{"compound": "(010) Y2CrMoCSi2 surface", "space_group": "Cm, #8", "system": "t_film = 7.4 Å", "method": "PET-OMat-S (machine-learned potential)", "surface energy σ [J m-2]": 1.94}
{"compound": "Sr2HgAsSb", "space_group": "Cmc21", "system": "(100) surface, 4.6 Å film", "method": "sX-LDA", "electron affinity [eV]": 3.26}
{"compound": "ScTi2Al4", "space_group": "I4/mmm, #139", "system": "W_{Ti}, 1-in-8 replacement", "method": "HSE06", "energy of substitution [eV]": 0.23}
{"compound": "(110) TiIrCuAl surface", "space_group": "F-43m, #216", "system": "t_film = 10.7 Å", "method": "vdW-DF-cx", "D(E) averaged from about 0.2 eV below to about 0.2 eV above E_F [states/eV per atom]": 0.683}
{"compound": "PdZnIn4", "space_group": "P4/mmm", "method": "PBEsol", "D(E) averaged from about 0.4 eV below to about 0.4 eV above E_F [states/eV per atom]": 0.332}
{"compound": "Zr2TiSnS8", "space_group": "P2/m, #10", "system": "As_{S} (site 2 of 4), 1-in-16 replacement", "method": "PET-OMAD-S (machine-learned potential)", "remark": "doubtful: it includes the strain energy of another functional's geometry", "energy of substitution [eV]": 2.60}
{"compound": "Au5AgGa", "space_group": "P4/mmm, #123", "system": "Al_{Ga}, 1-in-4 replacement", "method": "HSE06", "D(E) averaged from about 0.4 eV below to about 0.4 eV above E_F [states/eV per atom]": 0.242}
{"compound": "GaAl2BP4", "space_group": "P3m1", "method": "HSE06", "length of lattice vector a [Å]": 3.690, "cell parameter along the c axis [Å]": 12.34, "ρ [g/cc]": 2.949, "mean NN distance [Å]": 2.215, "smallest interatomic separation [Å]": 1.984}
{"compound": "(100) BaGa2Ge2 surface", "space_group": "I4/mmm, #139", "system": "t_film = 13.4 Å", "method": "r²SCAN+D3(BJ)-ATM", "remark": "doubtful", "D(E) averaged from about 0.2 eV below to about 0.2 eV above E_F [states/eV per atom]": 0.407}
{"compound": "SnGe8Si3", "space_group": "P3m1, #156", "system": "As_{Ge} (site 1 of 8), 1-in-32 replacement", "method": "LDA", "remark": "doubtful: it includes the strain energy of another functional's geometry", "energy of substitution [eV]": 0.41}
{"compound": "Hf3AlCN", "space_group": "P-3m1, #164", "system": "neutral Hf_{i}, 48-atom simulation cell, with respect to the elemental phases", "method": "PBEsol", "energy of formation [eV]": 2.04}
{"compound": "(110) AgCu5Zn4 surface", "space_group": "P4/mmm, #123", "system": "t_film = 6.2 Å", "method": "r2SCAN", "remark": "doubtful: the cells may differ in a second way, such as a distortion that only some of them made, so their differences needn't come from the stated change", "electron work function [eV]": 4.66}
{"compound": "(100) Sr4Sb2N surface", "space_group": "I4/mmm, #139", "system": "t_film = 10.0 Å", "method": "HISS", "calculated E_gap [eV]": 0.00}
{"compound": "scheelite-type SrMoO4", "space_group": "I41/a", "system": "Ag substituting for Mo, 1 in 4", "method": "HSE06", "calculated energy gap between occupied and unoccupied states [eV]": 1.572, "total magnetic moment per cell [μ_B]": 3, "largest local spin magnetic moment μ_spin [μ_B]": 0.730}
{"compound": "Ba6NO3F2", "space_group": "C2/m, #12", "method": "r²SCAN+SOC", "D(E) averaged from about 0.4 eV below to about 0.4 eV above E_F [states/eV per atom]": 0.193}
{"compound": "Mo2SSe2Te", "space_group": "P3m1", "system": "Cl substituting for Se (site 1 of 2), 25% Cl", "method": "rMGGAC", "calculated energy gap between occupied and unoccupied states [eV]": 0.000}
{"compound": "(001) CoTi2S4 surface", "space_group": "C2/m, #12", "system": "t_film = 5.1 Å", "method": "r2SCAN", "D(E) averaged from about 0.2 eV below to about 0.2 eV above E_F [states/eV per atom]": 0.480}
{"compound": "(100) CaCo4As2 surface", "space_group": "P4_2/mnm, #136", "system": "t_film = 14.4 Å", "method": "r2SCAN", "mean NN distance [Å]": 2.445, "distance between the top and bottom atomic planes of the slab [Å]": 14.42, "smallest interatomic separation [Å]": 2.278}
{"compound": "ScZnCrO4", "space_group": "Imma, #74", "system": "neutral V_{Zn}, 28-atom supercell", "method": "r2SCAN", "total magnetic moment per cell [μ_B]": 0.029, "largest local spin magnetic moment μ_spin [μ_B]": 2.210}
{"compound": "ZrTi2N", "space_group": "Cmmm", "system": "neutral Zr vacancy, 36-atom cell", "method": "PBEsol", "D(E) averaged from about 0.4 eV below to about 0.4 eV above E_F [states/eV per atom]": 0.696}
{"compound": "Zr2Ge", "space_group": "P31m, #157", "system": "neutral V_{Ge} (site 1 of 2), 27-atom supercell", "method": "r2SCAN", "D(E) averaged from about 0.4 eV below to about 0.4 eV above E_F [states/eV per atom]": 0.799}
{"compound": "rhombohedral LaGaO3", "space_group": "R-3c", "method": "MACE-MPA-0 (machine-learned potential)", "E_f [eV per atom]": -2.84}
{"compound": "(001) Ti2BN surface", "space_group": "Cmcm, #63", "system": "t_film = 9.0 Å", "method": "PBEsol", "surface energy σ [J m-2]": 3.13}
{"compound": "Cu4In3Sn3BiSb", "space_group": "Pm, #6", "method": "HSE06", "remark": "doubtful: it includes the strain energy of another functional's geometry", "mixing enthalpy with respect to R3m Cu4In3Sn3Sb2 and R3m Cu4In3Sn3Bi2 [meV per atom]": -0.784}
{"compound": "Sb2S3", "space_group": "P-1, #2", "system": "Si_{Sb} (site 3 of 4), 1-in-16 replacement", "method": "LDA", "total magnetic moment per cell [μ_B]": 1, "largest local spin magnetic moment μ_spin [μ_B]": 0.578}
{"compound": "Ti3InS6", "space_group": "R-3, #148", "system": "neutral V_{In}, 40-atom simulation cell, with respect to the elemental phases", "method": "HSE06", "remark": "doubtful: it includes the strain energy of another functional's geometry", "energy of formation [eV]": 0.20}
{"compound": "HfZr2NbN4", "space_group": "P4/mmm, #123", "system": "Na_{Zr}, 1-in-8 replacement", "method": "optB88-vdW", "remark": "doubtful: it includes the strain energy of another functional's geometry", "energy of substitution [eV]": 2.22}
{"compound": "Sn2PtS4Se2", "space_group": "Cm, #8", "system": "2D sheet, thickness 1 layer", "method": "r²SCAN-L", "remark": "doubtful", "IP [eV]": 6.10}
{"compound": "(100) Nb2IrSi2 surface", "space_group": "P4/mbm, #127", "system": "t_film = 12.2 Å", "method": "PBEsol", "electron work function [eV]": 4.33}
{"compound": "Li4OBr2", "space_group": "I4/mmm, #139", "method": "DD-RSH-CAM", "calculated maximum bandgap in the neighbourhood of the Fermi energy [eV]": 7.766, "calculated energy gap between occupied and unoccupied states [eV]": 7.766}
{"compound": "Ti2Sn", "space_group": "P6_3/mmc, #194", "system": "Co_{Sn}, 1-in-12 replacement", "method": "HSE06", "remark": "doubtful: it includes the strain energy of another functional's geometry", "energy of substitution [eV]": 1.69}
{"compound": "(010) ordered In0.5Al0.5Se surface", "space_group": "Cc, #9", "system": "t_film = 4.3 Å", "method": "HSE06", "calculated E_gap [eV]": 2.26}